Calculated properties

When a (112̄0)-oriented CuPt-ordered GaInSb₂ surface (R3m) (4.5 Å slab) is calculated with HSEsol, the electron affinity is 3.72 eV.

We ran PBEsol on WC-type TaC (P6̄m2) and found that its formation energy is -0.27 eV/atom. In the lab, TaC (cubic, Fm-3m) shows a formation enthalpy of -142.7 kJ/mol (298 K).

We ran RPBE on the (10-10) surface of NiAl (R-3m) (6.2 Å film) and found that its density of states within about 0.2 eV of the Fermi level is 0.612 states/eV per atom.

We ran PBEsol on Ga₃InMg₂O₈ (R3̄m) and found that its shear modulus (Hill average) is 72.32 GPa, its Young's modulus (Hill average) is 189.2 GPa, its elastic constant C11 is 273.9 GPa, its elastic constant C12 is 114.6 GPa, its elastic constant C13 is 98.32 GPa and its elastic constant C33 is 310.4 GPa.

We ran PET-OMat-S (machine-learned potential) on hexagonal FeGe (P6/mmm) and found that its formation energy is -0.14 eV/atom.

When MoNbS₄ (P6̄m2) is calculated with PBE+D3(BJ), the lattice constant a is 3.226 Å, the lattice constant c is 11.98 Å, the density is 4.877 g/cm³, the mean distance to the nearest neighbour is 2.433 Å and the mean distance from Nb to its 6 nearest neighbours is 2.451 Å.

We ran LDA on an ultrathin sheet of Fe₆SSe₅ (Pm) (2 monolayers) (remark: doubtful) and found that its work function is 4.31 eV.

When an ultrathin sheet of tetragonal SnO (1-layer) is calculated with PBE+D3(BJ), the ionization energy is 5.40 eV. In the lab, SnO (P4/nmm) shows an ionisation energy of 4.65 eV (film, p-type, measured in air, photoelectron spectroscopy in air).